First-principles data

We ran r2SCAN-D4//rev-vdW-DF2 on the sublimation CdI2(s) → CdI2(g) (layered structure, space group P3m1, 10 formula units per primitive cell) (remark: the same calculation in rev-vdW-DF2 missed its lab check on differences between like compounds) and found that its electronic sublimation energy (no vibrational corrections) is 140.9 kJ/mol, its enthalpy of sublimation at 298 K, estimated as the static sublimation energy minus 2RT is 136.0 kJ/mol and its D4 dispersion correction to the static sublimation energy is 32.9 kJ/mol.